Calculated properties

CuAl2 (I4/mcm), Br migration by the interstitial mechanism, at the highest saddle for diffusion in three dimensions, Br next to 4 Al and 4 Cu, host Al displaced off the lattice sites by r2SCAN meta-GGA => shortest bromine-aluminum distance 2.38 Å, shortest bromine-copper distance 2.45 Å, off-center displacement of Br from the vacancy at the nearest ideal Al site 0.37 Å